First-principles data

| compound | symmetry | system | functional | remark | result |
|---|---|---|---|---|---|
| a-In–Ga–Zn–O with cation ratio In:Ga:Zn = 1:2:1 | - | O atom (bonded to 2 In, 1 Ga and 1 Zn at 1.86 to 2.35 Å), quenched structure 6, no defects | r2SCAN | such values missed their lab check; a learned potential made the glass | nuclear quadrupole coupling constant C_Q of ¹⁷O -3.49 MHz; electric-field-gradient (EFG) asymmetry η 0.53 |
| the aqueous cleavage of the Si-N bond of SiF3-N(CH3)2 (a cluster model of SiCN) by HF2⁻ | - | 3 further explicit waters, etchant at 1 mol/L, associative path | LC-ωPBE-D3(BJ)/SMD//B3LYP-D4 | this method missed its lab check | Gibbs free energy of the third intermediate (adduct) relative to the separated reactants at 25 °C -107.1 kJ mol⁻¹; G(TS4) − G(separated reactants) for Si-N cleavage at 25 °C -43.7 kJ mol⁻¹; Gibbs free energy change from the separated reactants to the product complex at 25 °C -120.1 kJ mol⁻¹ |
| reaction Rh(EtCp)(cod)* → Rh(cyclo[C(CHCH3)CHCHCHCH])(cod)* + H* on Rh(111) | - | cod: 1,5-cyclooctadiene | harmonic transition-state theory on RPBE//rev-vdW-DF2 | an adsorbate's ring lies on the surface, and has nearly left its metal | log₁₀(k_−1/s⁻¹), reverse step, per site with θ = 1 for each reacting adsorbate, T = 300 °C 2.9 |
| polar orthorhombic (Pca21) ZrO2 with Ti on 12.5% of the cation sites | - | (111)-oriented film at 0% epitaxial strain, biaxial, one Zr28Ti4O64 special quasirandom structure, uniform switching through the t-phase | r2SCAN | the same calculation in r2SCAN+rVV10 missed its lab check; real films switch at far lower fields | homogeneous-switching coercive field from the path's steepest slope, forward 11.3 MV/cm; backward-switching intrinsic Ec, from the steepest gradient of the energy–polarization path 7.8 MV/cm |
| adsorbate-free α-Al2O3(0001) | - | band of the antisymmetric C-H stretch of CH3 bonded to Si (5 modes per cell) at the reacting site after the step SiMe3Cl → SiMe3* + Cl*, 1.4 nm² surface cell | rev-vdW-DF2 | not checked against measurements; other bonds also changed, which the equation doesn't show; the product may have lower forms | IR intensity per cell from the dynamic dipole normal to the surface 11 km/mol |
| bromellite (BeO) | - | platinum at the beryllium position (Pt_{Be}) | HSE06 | - | nearest-neighbour Pt–O distance, charge state +2 1.91 angstrom; platinum displacement from the lattice site in the +2 charge state 0.51 angstrom; nearest-neighbour Pt–O distance, charge state +1 1.96 angstrom; platinum displacement from the lattice site in the +1 charge state 0.31 angstrom; nearest-neighbour Pt–O distance, charge state 0 1.99 angstrom; platinum displacement from the lattice site in the 0 charge state 0.25 angstrom |
| CH2N on the mixed aluminum/ruthenium-terminated RuAl (110) surface | - | - | optB88-vdW//rev-vdW-DF2 | the same calculation in rev-vdW-DF2 missed its lab check | E_f [CH4(g)/NH3(g)/H2(g) reference] 0.53 eV |
| initially bare Mo(110), then modified (added H: 28.6 per nm²) | - | recoil ejection of MoH2 from the surface, kick along the outward normal to the group MoH2 as a whole, which has 6 Mo-Mo and 5 Mo-H bonds to the surface and whose Mo lies 1.59 Å below the highest atom, 0.84 nm² cell at 0 K | r2SCAN | - | mean length of the Mo-Mo bonds anchoring it to the surface, before the kick 3.15 angstrom; mean length of its Mo-H bonds to the surface before the kick 1.89 angstrom; mean Mo-H bond length within the group before the kick 1.67 angstrom; Q_Bader(group) before recoil 0.68 e; Bader charge on the kicked Mo atom before the kick 0.96 e; average Bader charge on the bonded H neighbours prior to recoil -0.32 e |
| (101) surface of α-cristobalite SiO2 with 4.9 Q³ silanols/nm² | - | band of the O-H stretch of weakly hydrogen-bonded OH bonded to Si (one mode per cell) at the reacting site before the step Ta-O-H* + HfCl4 → Ta-O-HfCl3* + HCl (earlier: TaCl5 binds at O-H and loses Cl as HCl, then H2O replaces the grafted group's Cl with OH, releasing HCl (four times)), 1.6 nm² surface cell | r2SCAN+rVV10 | - | average length of the stretching bonds 0.969 angstrom; Cartesian interatomic force constant along the bond 46.7 eV/Å²; H···O H-bond distance 2.27 angstrom |
| NbN | P-6m2, no. 187 | oxygen diffusing interstitially | r2SCAN | not checked against measurements; a lower path may have been missed | activation barrier for 3D migration neglecting zero-point vibrational energy 4.16 eV; Em (3D diffusion, with ZPE) 4.10 eV |
| non-crystalline Ga-Zn oxide of metal composition Ga:Zn = 1:5 | - | O atom (of a hydroxyl; neighbours Zn at 1.98 Å (which has 4 O), Zn at 2.02 Å (4 O), Zn at 2.03 Å (4 O); H at 1.008 Å; 1.01 Å from the defect) at interstitial H (charge +1; as a hydroxyl; nearest metals Zn at 2.4 Å, Zn at 2.5 Å, Zn at 2.5 Å, Zn at 2.6 Å and Zn at 2.6 Å) | LAK ΔSCF on r2SCAN geometries | a learned potential made the glass; without the cell's charged background, about 0.2 eV higher per unit of positive charge | O 1s BE shift vs. mean O BE of the defect-free film 1.20 eV |
| the reaction SiH4* + F* → SiH3* + HF* on Si-terminated IrSi(011) (axes b < a < c) precovered with 5.1 F per nm² | - | 1.57 nm² cell | harmonic transition-state theory on RPBE//rev-vdW-DF2 | the barrier may be too high, as the path starts above the reactants' lowest state; DFT didn't follow the whole path | log₁₀(k_−1/s⁻¹), reverse step, per site with θ = 1 for each reacting adsorbate, T = 300 °C -7.6 |
| reactant complex of the gas-phase ligand exchange Nb((CH3)3CN)(N(CH3)2)3 + AlH(CH3)2 → NbH((CH3)3CN)(N(CH3)2)2 + Al(N(CH3)2)(CH3)2 | - | total electron spin 0 | PBE0-D3(BJ)//ωB97X-D3(BJ) | not checked against measurements | ΔH(298 K) relative to separated reactants -148.3 kJ mol⁻¹ |
| hydroxylated (-111) surface of monoclinic HfO2 with 2.3 terminal OH/nm² and 2.3 bridging OH/nm² | - | those unreacted O-H bonds that were held in place (3 per cell) around the step O-H* + HfBr4 → O-HfBr3* + HBr, 1.3 nm² surface cell | finite-field PBEsol | not checked against measurements; each bond is taken as a local mode | total infrared stretching intensity before the reaction step, polarised perpendicular to the surface 62 km/mol |
| GaN(0001), with three F for every four top Ga atoms | - | ligand transfer F* + AlCl(CH3)2 → CH3* + AlFCl(CH3), which hands CH3 to a top Ga atom (originally bonded to 3 N and 3 F), 1.40 nm² cell | r2SCAN+rVV10 | other bonds change too; the polar slab has an unscreened field | bond distance of the new C–Ga bond in the final state 1.95 angstrom |
| GaN (wurtzite), Be content 12.5% and Ge content 12.5% of cation sites | - | fully relaxed Ga36Be6Ge6N48 supercell, one special quasi-random structure | LDA | not checked against measurements | kt2 (electromechanical coupling) 1.2 % |
| amorphous In-Ga-Zn oxide (In:Ga:Zn = 1:1:4) | - | O atom (neighbours Zn at 1.95 Å (which has 4 O), Zn at 1.95 Å (4 O), Zn at 1.98 Å (3 O), Zn at 2.03 Å (4 O); 2.63 Å from the defect) at an O vacancy (charge +1; the missing O was bonded to 4 Zn; nearest metals Zn at 1.8 Å, Zn at 2.1 Å, Zn at 3.1 Å, Zn at 3.2 Å and In at 3.4 Å) | HSE06 on r2SCAN geometries | not checked against measurements; a learned potential made the glass; it may ionize in a larger cell; this form is never the stable one in HSE06 | Fermi contact coupling A_iso of ¹⁷O -79.6 MHz; oxygen-17 principal hyperfine parameter A of smallest magnitude -69.4 MHz; principal ¹⁷O hyperfine coupling constant of intermediate magnitude -69.7 MHz; principal value of A(¹⁷O) with the largest magnitude -99.9 MHz |
| zinc-blende AlAs | F-43m | La on Al's site, neutral | r2SCAN + T-matrix | not checked against measurements | lowest resonant phonon-scattering frequency, sharp or broad, from the scattering phase shifts 1.0 THz |
| CH3C(O)CHC(CH2)O* → CH3CCHC(CH2)O* + O* on the Al-terminated Ni2Al3(10-11) surface | - | - | rev-vdW-DF2 | - | d(C–O) at the transition state for the bond being cleaved 2.08 angstrom; imaginary frequency of the transition state (magnitude, rigid slab) 162 cm-1; net Bader charge of the adsorbate at the transition state -3.37 e; ZPE difference between transition state and initial state -0.05 eV |
| SiC | P6_3mc, no. 186 | substitutional Cl on the C site at the C-core vacancy-type Frank partial, 4H polytype, b = 1/4[0001], ξ along ⟨11-20⟩, faulted (0001) plane, lowest-energy core among those searched, 12.3 Å line length per defect | HSE06 on r2SCAN geometries | the same calculation in r2SCAN missed its lab check in Si | binding energy to the dislocation (positive = attractive) at a Fermi level 0.74 eV above the VBM 1.10 eV; binding energy to the dislocation (positive = attractive) at a Fermi level 2.27 eV above the VBM 4.76 eV |
| zinc-blende ZnS | - | missing zinc atom (v_{Zn}), M_tot = 1 μ_B at q = +1, M_tot = 0 μ_B at q = 0 | HSE06 | such values missed their lab check | effective mode energy in charge state +1, one-dimensional +1/0 configuration coordinate 14 meV; E_rel (q = 0, from the q = +1 geometry) 0.46 eV; dimensionless Huang–Rhys coupling constant S for the defect relaxing in charge state 0 from its charge +1 geometry 24; effective mode energy in charge state 0, one-dimensional +1/0 configuration coordinate 17 meV; FWHM at 0 K of the luminescence from electron capture by a centre of charge +1 0.25 eV |
| non-crystalline Ga-Zn oxide of metal composition Ga:Zn = 1:2 | - | O atom (neighbours Ga at 1.83 Å (which has 4 O), Zn at 1.90 Å (3 O), Zn at 2.00 Å (5 O); 2.53 Å from the defect) at an O vacancy (charge +1; the missing O was bonded to 2 Ga and 1 Zn; nearest metals Zn at 1.4 Å, Ga at 2.1 Å, Ga at 2.5 Å, Ga at 2.7 Å and Ga at 3.3 Å) | HSE06 on r2SCAN geometries | not checked against measurements; a learned potential made the glass; this form is never the stable one in HSE06 | Fermi contact coupling A_iso of ¹⁷O -68.0 MHz; oxygen-17 principal hyperfine parameter A of smallest magnitude -56.7 MHz; principal ¹⁷O hyperfine coupling constant of intermediate magnitude -57.2 MHz; principal value of A(¹⁷O) with the largest magnitude -90.0 MHz |
| TS of the ligand exchange TaI5(g) + TiCl4(g) → TaClI4(g) + TiCl3I(g) | - | step 2 of 2 along the singlet reaction coordinate | ωB97X-D3(BJ) | - | r(Ti–I) for the bond made in the reaction 2.72 angstrom; Mayer bond order for the titanium–iodine bond established in the course of the reaction 0.78 |
| free-standing (001) slab of polar orthorhombic (Pca21) ZrO2 with 6 cation layers | - | polar axis along c, 1×2 supercell (53 Å²) with 2 OH⁻ adsorbed on the positive surface and 2 H⁺ on the negative surface, 2 Sm substituting for Zr and 1 oxygen vacancy, dopants in the outermost cation layer of the positive polar surface | r2SCAN+rVV10 | not checked against measurements; includes a lasting rearrangement of the host; sensitive to the arrangement of H | Δ[E_vac(+P face) − E_vac(−P face)] on doping -0.21 eV |
| Ru2Al3 | I4/mmm, no. 139 | Cl on Al's site near Al on Ru's site | r2SCAN + defect scattering theory | not checked against measurements | orientationally averaged specific residual resistivity (dilute limit) 59.2 μΩ cm per at.%; Δρ0,a/c in the dilute limit 41.5 μΩ cm per at.%; out-of-plane (c-axis) residual resistivity per at.%, dilute limit 94.5 μΩ cm per at.% |
| polar orthorhombic Pca21 phase of HfO2 with selenium on 3.12% of the anion sites | - | tetragonal-phase-mediated homogeneous ferroelectric switching, Hf32O62Se2 supercell, zero external stress | r2SCAN | not checked against measurements; the tetragonal structure is distorted | energy of the switched state relative to the initial state, with the dopant sites unchanged 0.0 meV per formula unit; ½ΔP on switching, c-axis component 59.3 μC/cm² |
| ScAl | Pm-3m, no. 221 | beryllium at the scandium position (Be_{Sc}), rich limits from the elemental reference phases or the onset of spontaneous vacancy formation, neglecting secondary compound phases | optB86b-vdW on r2SCAN geometries | not checked against measurements; may not be converged with the cell's size | dissolution energy of Be from bulk Be (Sc-rich) 1.65 eV; dissolution energy of Be from bulk Be (Al-rich) 0.70 eV |
| the transition state of the gas-phase protolysis Nb((CH3)3CN)(N(CH3)2)3 + N2H4 → Nb((CH3)3CN)(N(CH3)2)2(NH2NH) + HN(CH3)2 | - | singlet path | ωB97X-D3(BJ) | - | interatomic distance R(H-N) of the incipient bond 1.40 angstrom; Mayer bond order of the forming H-N bond 0.34 |
| PtAl2 | Fm-3m, no. 225 | unsupported Ø 0.82 nm nanowire with [100] axial orientation, made, 18 atoms/cell, cell formula Al12Pt6, 300 K, I ∥ wire axis | PBEsol on rescaled r2SCAN geometries | not checked against measurements | ballistic conductance for a Fermi level shift of -0.2 eV 2.99 G₀; ballistic conductance for a Fermi level shift of -0.1 eV 3.73 G₀; ballistic conductance for a Fermi level shift of +0.1 eV 3.58 G₀; ballistic conductance for a Fermi level shift of +0.2 eV 2.01 G₀ |
| Al3Zr | I4/mmm, no. 139 | unsupported Ø 0.81 nm nanowire with [100] axial orientation, made, D0₂₃ structure, repeat unit Al9Zr3 (12 atoms) | RPBE on rescaled r2SCAN geometries | this method missed its lab check on elements' work functions | electron work function 3.78 eV |
| baddeleyite (ZrO2) | - | tantalum at the zirconium position (Ta_{Zr}), charge 0, spin 1/2, about C1 symmetry, nucleus: Zr with 7 O at 2.05 to 2.28 Å, 3.44 Å from the atom with the most spin | PBEsol on HSE06 geometries | hardly checked against measurements for such a metal; the isotropic part is numerically unsure by about 3 MHz; the isotropic part lacks core polarization | ⁹¹Zr isotropic hyperfine coupling constant -13.1 MHz |
| polar orthorhombic (Pca21) HfO2 with Gd on 6.25% of the cation sites and compensating vacancies on 1.56% of the O sites | - | polar-phase (111) in-plane lattice, ε∥ = +3%, this phase in its lowest-energy epitaxial orientation, single quasirandom Hf30Gd2O63 supercell | r2SCAN+rVV10 | not checked against measurements | shortest edge length of the pseudo-cubic unit cell 5.107 angstrom; intermediate edge length of the pseudocubic cell 5.121 angstrom; longest edge of the pseudocubic cell 5.317 angstrom |